Calculations on Y8Si11 (space group Imm2) with DFT-r2SCAN yield an absorption of a small sphere in water (400 to 700 nm) of 15 μm²/μm³ and an absorption of a small sphere in water (700 to 1350 nm) of 4.6 μm²/μm³.
With DFT-r2SCAN, we obtain for ZrCu3Zn (space group P21/m) an absorption of a small sphere in water (400 to 700 nm) of 19 μm²/μm³ and an absorption of a small sphere in water (700 to 1350 nm) of 4.4 μm²/μm³.
Calculations on In1 Pd3 Sn4 Sr2 (space group P-4m2, tetragonal) with DFT-r2SCAN yield an absorption of a small sphere in water (400 to 700 nm) of 24 μm²/μm³ and an absorption of a small sphere in water (700 to 1350 nm) of 7.4 μm²/μm³.
Calculations on Ca1 Pd5 Sn3 (space group Cmcm, orthorhombic) with DFT-r2SCAN yield an absorption of a small sphere in water (400 to 700 nm) of 24 μm²/μm³ and an absorption of a small sphere in water (700 to 1350 nm) of 5.0 μm²/μm³.
Calculations on Ir1 Sc1 Ti1 (space group Pnma, orthorhombic) with DFT-r2SCAN yield an absorption of a small sphere in water (400 to 700 nm) of 12 μm²/μm³ and an absorption of a small sphere in water (700 to 1350 nm) of 5.6 μm²/μm³.
Calculations on Mg2Zr2CuAgAu2 (space group P-4m2) with DFT-r2SCAN yield an absorption of a small sphere in water (400 to 700 nm) of 22 μm²/μm³ and an absorption of a small sphere in water (700 to 1350 nm) of 6.4 μm²/μm³.
Calculations on Ca2 Pt1 Zn2 (space group C2/c, monoclinic) with DFT-r2SCAN yield an absorption of a small sphere in water (400 to 700 nm) of 31 μm²/μm³ and an absorption of a small sphere in water (700 to 1350 nm) of 5.1 μm²/μm³.
With DFT-r2SCAN, we obtain for Co4 Mn1 Ti5 (space group P4/mmm, tetragonal) an absorption of a small sphere in water (400 to 700 nm) of 7.7 μm²/μm³ and an absorption of a small sphere in water (700 to 1350 nm) of 4.6 μm²/μm³.
With DFT-r2SCAN, we obtain for Al1 C1 Hf2 Ti1 (space group P4/mmm, tetragonal) an absorption of a small sphere in water (400 to 700 nm) of 8.1 μm²/μm³ and an absorption of a small sphere in water (700 to 1350 nm) of 5.7 μm²/μm³.
With DFT-r2SCAN, we obtain for Nb1 Zn6 Zr2 (space group P6/mmm, hexagonal) an absorption of a small sphere in water (400 to 700 nm) of 17 μm²/μm³ and an absorption of a small sphere in water (700 to 1350 nm) of 5.1 μm²/μm³.
With DFT-r2SCAN, we obtain for Ba1 Rh6 Sb4 (space group P-6m2, hexagonal) an absorption of a small sphere in water (400 to 700 nm) of 16 μm²/μm³ and an absorption of a small sphere in water (700 to 1350 nm) of 5.0 μm²/μm³.
Calculations on LaSc4Zn5 (space group P4/mmm) with DFT-r2SCAN yield an absorption of a small sphere in water (400 to 700 nm) of 18 μm²/μm³ and an absorption of a small sphere in water (700 to 1350 nm) of 6.8 μm²/μm³.
With DFT-r2SCAN, we obtain for Ba2 Cu5 Si4 (space group C2/m, monoclinic) an absorption of a small sphere in water (400 to 700 nm) of 18 μm²/μm³ and an absorption of a small sphere in water (700 to 1350 nm) of 6.4 μm²/μm³.
Calculations on C15 CaNi2 with DFT-r2SCAN yield an absorption of a small sphere in water (400 to 700 nm) of 22 μm²/μm³ and an absorption of a small sphere in water (700 to 1350 nm) of 5.0 μm²/μm³.
With r²SCAN+rVV10, we obtain for Ba2 Bi5 Pt1 (space group I4mm, tetragonal) an absorption of a small sphere in water (400 to 700 nm) of 21 μm²/μm³ and an absorption of a small sphere in water (700 to 1350 nm) of 5.6 μm²/μm³.
With DFT-r2SCAN, we obtain for Ge1 Mo1 Ru2 (space group P4/mmm, tetragonal) an absorption of a small sphere in water (400 to 700 nm) of 8.9 μm²/μm³ and an absorption of a small sphere in water (700 to 1350 nm) of 3.7 μm²/μm³.